Computed values

Q: What does SevenNet-l3i5 (machine-learned potential) give for a hafnium substitutional on titanium (HfTi) in TiRu2NiAl2 (#99) (1/4 substitution)?
A: The substitution energy is 0.25 eV.

Task: estimate the DFT-PBEsol result for a magnesium substitutional on silicon (MgSi) (site 1 of 2) in SiO2 (#12) (1/12 substitution) (remark: doubtful: it relaxed to a cell whose proportions differ from the given one's by over 8%).
Answer: substitution energy 6.80 eV

Q: What does hybrid DFT (HSE06) give for an arsenic substitutional on selenium (AsSe) in HfSeH2 (#160) (1/16 substitution) (remark: doubtful: it includes the strain energy of another functional's geometry)?
A: The substitution energy is 1.82 eV.

Q: What does optB86b-vdW give for a zirconium substitutional on hafnium (ZrHf) in HfGe2 (#15) (1/10 substitution) (remark: doubtful: it includes the strain energy of another functional's geometry)?
A: The substitution energy is -0.44 eV.

Task: estimate the DFT (r2SCAN) result for Zn substituting for Mg (4-fold site) in Ba2Mg3In4Al (C222) (1 in 9).
Answer: substitution energy 0.19 eV

Task: estimate the r2SCAN-L result for a niobium substitutional on vanadium (Nb_V) in GaVO4 (#63) (1/6 substitution) (remark: doubtful: it includes the strain energy of another functional's geometry).
Answer: substitution energy -0.47 eV

Q: What does r2SCAN+D3(BJ)-ATM give for a cadmium substitutional on silicon (CdSi) in monoclinic Sr2SiO4 (1/4 substitution)?
A: The substitution energy is 11.11 eV.

Q: What does BLYP give for a sulfur substitutional on oxygen (SO) (next to 2 Al) in Sr3Al2O6 (#139) (1/24 substitution) (remark: doubtful: it includes the strain energy of another functional's geometry)?
A: The substitution energy is 4.52 eV.

Task: estimate the PET-MAD-S 1.6 (machine-learned potential) result for K substituting for Ba in Ba2Au4Sn3Sb (C222) (1 in 6).
Answer: substitution energy 1.68 eV

Task: estimate the DFT (LDA) result for Ti substituting for Sc (site 2 of 2) in YSc2GaN4 (Pm) (1 in 8) (remark: doubtful: it includes the strain energy of another functional's geometry).
Answer: substitution energy 0.89 eV

Q: What does hybrid DFT (HSE06) give for an aluminum substitutional on cobalt (AlCo) in MgLa2CoC (#123) (1/6 substitution)?
A: The substitution energy is -0.70 eV.

Q: What does r2SCAN+rVV10 give for a beryllium substitutional on selenium (BeSe) (site 3 of 3) in HfSe3 (#11) (1/24 substitution) (remark: doubtful: it includes the strain energy of another functional's geometry)?
A: The substitution energy is 1.85 eV.